First-principles data

Sn3SiO8 (Immm), under biaxial strain of +2.25% in the (001) plane, other dimensions fixed
functional: rSCAN
calculated smallest direct gap: 1.538 eV

bismuth sulfide, two-dimensional crystal
functional: PBE+D3
IP: 6.43 eV